- Te2GeO6 (P21/c), (010) surface, 13.8 Å film: r2SCAN meta-GGA electron affinity 4.1 eV